Computed values

At the r2SCAN meta-GGA level, LaZn2Al3 in C2/m shows a volume-normalised absorption cross-section of a small spherical particle in water over 400–700 nm of 10 μm²/μm³ and a volume-normalised absorption cross-section of a small spherical particle in water over 700–1350 nm of 3.3 μm²/μm³.
According to r2SCAN meta-GGA, ZnPd2Mo in P4/mmm has a volume-normalised absorption cross-section of a small spherical particle in water over 400–700 nm of 11 μm²/μm³ and a volume-normalised absorption cross-section of a small spherical particle in water over 700–1350 nm of 3.8 μm²/μm³.
According to r2SCAN meta-GGA, Ca3Pt8Au in R3m has a volume-normalised absorption cross-section of a small spherical particle in water over 400–700 nm of 17 μm²/μm³ and a volume-normalised absorption cross-section of a small spherical particle in water over 700–1350 nm of 4.6 μm²/μm³.
According to r2SCAN meta-GGA, AlMn4Nb in F-43m has a volume-normalised absorption cross-section of a small spherical particle in water over 400–700 nm of 11 μm²/μm³ and a volume-normalised absorption cross-section of a small spherical particle in water over 700–1350 nm of 3.0 μm²/μm³.
At the r2SCAN+rVV10 level, La4GeTe3 in I4/mmm shows a volume-normalised absorption cross-section of a small spherical particle in water over 400–700 nm of 16 μm²/μm³ and a volume-normalised absorption cross-section of a small spherical particle in water over 700–1350 nm of 13 μm²/μm³.
At the r2SCAN meta-GGA level, PdTa2 in P4/nmm shows a volume-normalised absorption cross-section of a small spherical particle in water over 400–700 nm of 11 μm²/μm³ and a volume-normalised absorption cross-section of a small spherical particle in water over 700–1350 nm of 4.6 μm²/μm³.
At the r2SCAN meta-GGA level, Mg2In8Ga in P4/mmm shows a volume-normalised absorption cross-section of a small spherical particle in water over 400–700 nm of 4.3 μm²/μm³ and a volume-normalised absorption cross-section of a small spherical particle in water over 700–1350 nm of 1.2 μm²/μm³.
At the r2SCAN meta-GGA level, Bi2Zr4AsP in P-3m1 shows a volume-normalised absorption cross-section of a small spherical particle in water over 400–700 nm of 12 μm²/μm³ and a volume-normalised absorption cross-section of a small spherical particle in water over 700–1350 nm of 5.7 μm²/μm³.
According to r2SCAN meta-GGA, NbTi2C2 in C2/c has a volume-normalised absorption cross-section of a small spherical particle in water over 400–700 nm of 15 μm²/μm³ and a volume-normalised absorption cross-section of a small spherical particle in water over 700–1350 nm of 5.8 μm²/μm³.
According to r2SCAN+rVV10, Ga2Ni5Te4 in P-3m1 has a volume-normalised absorption cross-section of a small spherical particle in water over 400–700 nm of 17 μm²/μm³ and a volume-normalised absorption cross-section of a small spherical particle in water over 700–1350 nm of 5.5 μm²/μm³.
According to r2SCAN meta-GGA, GaPdRhNi in F-43m has a volume-normalised absorption cross-section of a small spherical particle in water over 400–700 nm of 15 μm²/μm³ and a volume-normalised absorption cross-section of a small spherical particle in water over 700–1350 nm of 4.8 μm²/μm³.
At the r2SCAN meta-GGA level, SnAlNb6 in Amm2 shows a volume-normalised absorption cross-section of a small spherical particle in water over 400–700 nm of 11 μm²/μm³ and a volume-normalised absorption cross-section of a small spherical particle in water over 700–1350 nm of 3.7 μm²/μm³.
According to r2SCAN meta-GGA, GaGd2Ge in Amm2 has a volume-normalised absorption cross-section of a small spherical particle in water over 400–700 nm of 12 μm²/μm³ and a volume-normalised absorption cross-section of a small spherical particle in water over 700–1350 nm of 5.1 μm²/μm³.
According to r2SCAN meta-GGA, ZnMg5 in P4/mmm has a volume-normalised absorption cross-section of a small spherical particle in water over 400–700 nm of 4.5 μm²/μm³ and a volume-normalised absorption cross-section of a small spherical particle in water over 700–1350 nm of 1.1 μm²/μm³.
At the r2SCAN+rVV10 level, ZrY2Te4 in C2/m shows a volume-normalised absorption cross-section of a small spherical particle in water over 400–700 nm of 11 μm²/μm³ and a volume-normalised absorption cross-section of a small spherical particle in water over 700–1350 nm of 6.7 μm²/μm³.
According to r2SCAN meta-GGA, Hf8C5N3 in R-3m has a volume-normalised absorption cross-section of a small spherical particle in water over 400–700 nm of 18 μm²/μm³ and a volume-normalised absorption cross-section of a small spherical particle in water over 700–1350 nm of 16 μm²/μm³.